compound & space group & case & method & remark & relaxation volume ΔV_rel of the 0 charge state [Å^3] & minimum dE_f/dε over defect orientations for biaxial tensile strain in the (001) plane, charge state 0 [meV/%] & biaxial strain coefficient of the defect formation energy ((001) plane, tensile positive), highest value over all orientations, charge state 0 [meV/%] & strain sensitivity of the defect formation energy under [110] uniaxial tensile stress, signed minimum over orientations (q = 0) [meV/%] & rate of change of the formation energy with uniaxial-stress tensile strain along [110], q = 0, highest value over orientations [meV/%] \\
\hline
zinc-blende AlAs & F-43m & Cu on Al's site, in its lowest form at each charge & HSE06 & the spin is unsure; not checked against measurements & -3.1 & -17 & 31 & -42 & 25 \\